First-principles data

Cd_{Zn} (10-fold site) in ZrCu2Zn10 (No. 2) (substituted fraction x = 1/20) was studied in r2SCAN+SOC (remark: doubtful: it includes the strain energy of another functional's geometry), where its substitutional energy equals 0.82 eV.
Within HSE06, Al_{In} in Pd4In3 (No. 148) (substituted fraction x = 1/12) is found to have a substitutional energy of -0.63 eV.
Within r²SCAN, Sb_{Sn} in Ba2Ga3Sn (No. 25) (substituted fraction x = 1/4) is found to have a substitutional energy of -0.37 eV.
Within MACE-MPA-0 (machine-learned potential), S substituting for Te in V3Te2 (I4/mmm) (1 in 10) (remark: doubtful: it includes the strain energy of another functional's geometry) is found to have a substitutional energy of -1.10 eV.
C_{N} in Zr3InN2 (No. 194) (substituted fraction x = 1/12) was studied in LDA (remark: doubtful: it includes the strain energy of another functional's geometry), where its substitutional energy equals 2.28 eV.
Within r2SCAN-L, Pb substituting for Ge in Mo4AlGeC2 (P-6m2) (1 in 4) (remark: doubtful: it includes the strain energy of another functional's geometry) is found to have a substitutional energy of 1.46 eV.
Pb_{Sb} in Zr6PtSb2 (No. 157) (substituted fraction x = 1/12) was studied in GGA-PBEsol, where its substitutional energy equals 1.36 eV.
Ag_{Pt} in B20 PtAl (No. 198) (substituted fraction x = 1/16) was studied in OFR2 (remark: doubtful: it includes the strain energy of another functional's geometry), where its substitutional energy equals 1.62 eV.
Within HSE06, Cd_{Li} in LiMgH3 (No. 148) (substituted fraction x = 1/8) (remark: doubtful: it includes the strain energy of another functional's geometry) is found to have a substitutional energy of 3.44 eV.
Within r2SCAN+SOC, Ag_{Cu} in V2PdCu (No. 123) (substituted fraction x = 1/8) is found to have a substitutional energy of 0.91 eV.
Within r²SCAN, Ba substituting for Cs in CsK2Au3Sb2 (R-3m) (1 in 4) (remark: doubtful) is found to have a substitutional energy of -0.07 eV.
Within HSE06, Re_{Cu} (site 2 of 2) in Cu2ZnSnS4 (No. 82) (substituted fraction x = 1/8) (remark: doubtful: it includes the strain energy of another functional's geometry) is found to have a substitutional energy of 3.97 eV.
Within rVV10, Cu_{Ta} in 1T-TaS2 (substituted fraction x = 1/9) is found to have a substitutional energy of 2.53 eV.
Hg substituting for Al in Nb4AlC2P (P-6m2) (1 in 4) was studied in r²SCAN, where its substitutional energy equals 0.73 eV.
Within r²SCAN, N substituting for Ge in Ba4GeTeI2 (P2/m) (1 in 4) is found to have a substitutional energy of 0.68 eV.
Within r²SCAN, Ag_{Pd} (site 2 of 2) in NaPd3Ge2 (No. 74) (substituted fraction x = 1/18) is found to have a substitutional energy of 1.14 eV.